DFT results

With PBEsol on HSE06 geometries, we obtain for gallium substituting for magnesium neighboring gallium substituting for magnesium (GaMg–GaMg) in magnesium oxide (MgO) [Fm-3m] (charge +1, spin 1/2, about C2v symmetry, nucleus: Ga with 6 O at 2.07 to 2.27 Å, part of the defect and with the most spin) (remark: this charge is never the stable one; the isotropic part lacks core polarization) an isotropic ⁶⁹Ga hyperfine coupling a of 5949 MHz and an axial ⁶⁹Ga hyperfine coupling b (A∥ = a + 2b) of 3.78 MHz.
With r2SCAN meta-GGA, we obtain for a Zn atom (with a share of the trapped electrons; neighbours O at 2.03, 2.04 and 2.07 Å; nearest metal In at 2.64 Å; 5.49 Å from the defect) at interstitial H (charge -1; as a hydroxyl; nearest metals Ga at 2.6 Å, Ga at 2.7 Å, In at 2.9 Å, Ga at 3.0 Å and Ga at 3.4 Å) in InGaZnO<sub>4</sub> in the amorphous phase (remark: a learned potential made the glass; metals trap two of the electrons, and in HSE06 such forms are almost never as stable as charge +1; includes a lasting rearrangement of the glass) a gain of s electrons in the atom's sphere (relative to the same atom without the defect) of 0.05.